Simulation summary

Formula, Space group, System, Theory, Remark, Result
gas-phase EI fragmentation CHF2Cl + e⁻ → [CHFCl]⁺ + F + 2e⁻, -, -, r2SCAN-D4//ωB97X-D3(BJ), -, 0 K thermochemical threshold energy 13.42 eV
"F in an interstitial site at the commensurate WSi2(110)/TiN(111) interface, WSi2 in its tetragonal form and TiN with N termination", -, "solute coverage 1 atom per 0.71 nm², 4:9 coincidence cell, 0.2° rotation, TiN strained 1.2% and 0.4%", PBEsol, "the same calculation in r2SCAN missed its lab check; an idealized interface, with no sites tried inside the TiN", "Rice-Wang ΔW_sep per solute, solute retained on the cleaved TiN surface (< 0 embrittling) -0.40 eV"
CoSi thermal ALD (Co(acac)3 → SiCl4 → H2) on Co/Si-terminated CoSi(100), -, "doses: 10 Pa for 2 s then 100 Pa for 10 s then 100 Pa for 10 s, with 5 s purges, acac: acetylacetonate", a mean-field microkinetic model on optB88-vdW//rev-vdW-DF2 (worse than guessing on published processes), "this model missed its lab check; the model has no sink for the precursor's carbon, so any that stays limits growth; some by-products' volatility is assumed; self-limited growth", net Co deposition per ALD cycle at 400 °C 0.78 atoms/nm²; net Si deposition per ALD cycle at 400 °C 0.69 atoms/nm²
Mo adatom on Mo/Si-terminated A15 Mo3Si(100), -, "unreconstructed surface, lowest-energy termination", r2SCAN, not checked against measurements, Vineyard attempt frequency (along the faster of two perpendicular surface axes) 0.85 THz; magnitude of the saddle's imaginary frequency (along the faster of two perpendicular surface axes) 0.5 THz
substitutional fluorine impurity (F_O) in amorphous In2O3, -, "site: O, original coordination: 4 In (2.12, 2.13, 2.26, 2.36 Å)", DD-PBE0, a learned potential made the glass; not checked against measurements; one site in one model, "ΔE_rxn of O vacancy filling (½F2 reference, charge 0 → +1, EF = EC, negative when favored) -4.40 eV; ΔE_rxn of O vacancy filling (½F2 reference, charge +2 → +1, EF = EC, negative when favored) -4.49 eV"
C2H2* dissociation to 2 CH* on the Al/Sc termination of Al3Sc(111), -, -, optB88-vdW//rev-vdW-DF2, the same calculation in rev-vdW-DF2 missed its lab check, transition-state energy relative to the adsorbed reactant 1.01 eV; TS energy vs. gas-phase reactant -1.35 eV
β-Si3N4(0001) with 6.0 NH2 and 6.0 NH per nm², -, "N atom (in C7H13HfN2; bonded to 2 H and Hf; donating an H bond to N) of the adsorbed product of the step N-Hf(C5H5)(NMe2)2* + NH3 → N-Hf(C5H5)(NH2)(NMe2)* + HNMe2 (earlier: HfCp(NMe2)3 binds at N-H and loses NMe2 as HNMe2), coverage 0.67 per nm²", r2SCAN ΔSCF on r2SCAN+rVV10 geometries, not checked against measurements; the product may have lower forms, N 1s CLS relative to N coordinated to 3 H in an isolated NH3 molecule -4.14 eV; initial-state contribution to the N 1s core-level shift relative to N bonded to 3 H in gas-phase NH3 -1.25 eV; screening contribution to the N 1s binding energy shift with respect to N bound to 3 H atoms in gaseous NH3 -2.89 eV
gaseous SnH(NH2)3⁻, -, "doublet, anion of: triamidohydridotin", ωB97X-D3(BJ), the ion is at best metastable, zero-point energy EZP 2.169 eV
model 2 of SiO2 on polar 4H-SiC surfaces, -, C atom (bonded to 3 Si at 1.78 to 1.79 Å; 0.0 Å from the defect's centre; 0.8 Å into the 4H-SiC from the interface at the C face (000-1) of 4H-SiC) at a C dangling bond (backed by three Si) (charge -1; 0.8 Å into the 4H-SiC from the interface at the C face (000-1) of 4H-SiC) in a stack, r2SCAN ΔSCF on HSE06 geometries, atoms' shifts narrowly missed their lab check; one small model of the interface, C 1s binding energy minus its average over interior sites of the 4H-SiC without the defect -2.18 eV
monoclinic Ba3Cd2Sb4, No. 12, "structure optimized with r2SCAN, axes chosen so that a > c > b", r2SCAN, "without dispersion, so weakly bound layers or chains may lie too far apart; its Fermi surface is small, so slight doping could change this greatly", mean Fermi velocity vF 3.89 ×10⁵ m/s
a-InGaO (In:Ga = 1:1), -, "In atom (bonded to 6 O; 3.16 Å from the defect) at interstitial H (charge +1; as a hydroxyl; nearest metals Ga at 2.4 Å, In at 2.6 Å, Ga at 2.9 Å, In at 3.0 Å and In at 3.2 Å)", LAK on r2SCAN geometries, "such values missed their lab check, which had only other elements; a learned potential made the glass; the sign means little, as η is near 1", C_Q (e²qQ/h) of ¹¹⁵In 195 MHz
P at the Σ3 (111)[1-10] symmetric tilt grain boundary in bcc W, -, segregant areal density 1.44 nm^-2, PBEsol, the same calculation in r2SCAN missed its lab check, "segregation energy at the most favorable segregation site, referenced to the lowest-energy bulk W site (negative means segregation is favorable) -2.50 eV"
added nitrogen atom in amorphous Ru50Ta50, -, "in one cell, at the most stable site, with nearby atoms Ta 2.03, Ta 2.07, Ta 2.15, Ta 2.22, Ta 2.22 Å away, without zero-point energy", PBEsol on rescaled r2SCAN geometries, not checked against measurements; a learned potential made the glass, "solution energy E_sol at the lowest-energy site (per atom, referenced to N2 gas) -2.07 eV"
reaction Ru(CH2CHCHCH2)(PhEt)* → Ru(CH2CHCHCH2)* + PhEt* on Ru(0001) precovered with 7.5 NH per nm², -, "1.59 nm² cell, PhEt: ethylbenzene", harmonic transition-state theory on optB88-vdW//rev-vdW-DF2, "the same calculation in rev-vdW-DF2 missed its lab check on clean surfaces' barriers; the saddle is mainly another motion than the bond's breaking; may be too fast, as any rise to the separated fragments isn't counted", "log10(k1/s⁻¹), forward step, T = 200 °C 9.7; log10(k1/s⁻¹), forward step, T = 300 °C 10.3; log10(k1/s⁻¹), forward step, T = 400 °C 10.8; log10 γ (reaction probability per gas-phase collision with the surface, no blocking by the layer, 300 °C) -0.2"
the aqueous oxidation of the Ge-Ge bond of GeH2F-GeH3 (a cluster model of germanium) by HO2⁻, -, "3 further explicit waters, etchant at 1 mol/L, multistep oxidation", ωB97M-V/SMD//B3LYP-D4, "this method missed its lab check; probably too high, as this functional overestimates saddles with a long O-O bond", "G(TS2) − G(separated reactants) at 25 °C (TS2: Ge–O formation, Ge–Ge and O–O cleavage) 78.9 kJ mol⁻¹"
solid C8H18Ge2 (SMILES [CH3][Ge]([CH3])([CH3])[C]#[C][Ge]([CH3])([CH3])[CH3]), -, "molecular crystal, SG P21/c, 2 f.u./primitive cell, hypothetical packing modeled on the Si analog", r2SCAN+rVV10//rev-vdW-DF2, the same calculation in rev-vdW-DF2 missed its lab check on differences between like compounds, sublimation energy at 0 K without ZPE 81.9 kJ mol⁻¹; molar enthalpy of sublimation at T = 298 K 75.4 kJ mol⁻¹
"otherwise clean Ge(001)-2×1, with one B atom as the first atom's partner in its dimer", -, "reaction H* + H* → H2(g) (recombinative desorption) at neighbouring atoms of two dimers in one row (Ge-H and Ge-H), 2.56 nm² cell", HSE06-D3(BJ)//r2SCAN+rVV10, not checked against measurements, ΔE_rxn (separated products) 1.08 eV; pre-desorption reaction energy (to adsorbed products) 1.01 eV; E_des of the gaseous product 0.06 eV
CC(O)CC(C)O* dissociation into CC(O)CCO* and C* on Mo(321), -, -, rev-vdW-DF2, this method missed its lab check, transition-state energy relative to the adsorbed reactant 1.14 eV
S substituting for one Mo atom at a depth of 1.1 Å in Si-terminated tetragonal MoSi2(112), -, optimized geometry has S off its nominal site, r2SCAN+rVV10 on rescaled rev-vdW-DF2 geometries, "the same calculation in rev-vdW-DF2 missed its lab check on pure metals; metastable, as the impurity lies lower away from the site", "substitution energy of S for Mo (S referenced to gas-phase H2S minus H2, Mo to solid Mo) 2.36 eV; segregation energy relative to the equivalent site 5.0 Å below the surface (negative if this site is favored) -2.96 eV"
gaseous Nb(OMe)3, -, name: trimethoxoniobium, ωB97X-D3(BJ), -, center–ligand internuclear distance R(Nb–O) 1.853 Å; O–Nb–O angle 120 degrees
LaCl3(10-10), -, "reaction La* + PMe3(g) → La(PMe3)* at a top La atom (originally bonded to 8 Cl), 1.96 nm^2 surface supercell", rev-vdW-DF2//r2SCAN+rVV10, not checked against measurements, ΔE_uptake of the ligand -1.19 eV
"clean NiSi(010) facet (space group No. 62 in the Pnma setting, shortest lattice vector b)", -, "reaction [C6H5N]H* + HfCl4 → [C6H5N]HfCl3* + HCl at a full inhibitor layer of aniline (bound by aniline → C6H6N* + H*; 2.7 per nm²), 1.13 nm² supercell, gas pressure 10 Pa", transition-state theory on rev-vdW-DF2//r2SCAN+rVV10, "not checked against measurements; from a constrained structure, not a true saddle; other bonds change too; the slab has a lower form; with estimated vibrations", "base-10 logarithm of the per-site net rate in s⁻¹ at 150 °C, assuming no competing reactions -13.4; base-10 logarithm of the per-site net rate in s⁻¹ at 250 °C, assuming no competing reactions -11.0; base-10 logarithm of the per-site net rate in s⁻¹ at 350 °C, assuming no competing reactions -9.4"
isolated system of one neutral thallium atom and one neutral bismuth atom, -, "lowest state found, φ defined by V(r) = (Z_1Z_2e²/4πε_0r)φ(r)", scalar-relativistic r2SCAN, not checked against measurements, screening function at r = 0.45 Å 0.0400; screening function at r = 0.5 Å 0.0312; screening function at r = 0.6 Å 0.0201; screening function at r = 0.7 Å 0.0136; screening function at r = 0.8 Å 0.00931; screening function at r = 0.9 Å 0.00650
perovskite modification of CdZrO3, -, "fully relaxed, space group R3c, pseudocubic a ≤ b ≤ c, single-domain response at constant strain, 0 K", LDA, not checked against measurements, "large-signal permittivity along c over ±1 MV/cm 26.3; field-induced polarisation along c at 1 MV/cm, stiffer sense 2.22 μC/cm2; electrostatic energy density stored under a c-axis field of 1 MV/cm in the stiffer sense 1.11 J/cm³; P(1 MV/cm) − P(0) along c in the softer sense 2.25 μC/cm2; electrostatic energy density stored under a field of 1 MV/cm applied in the softer sense of the c axis 1.11 J/cm³"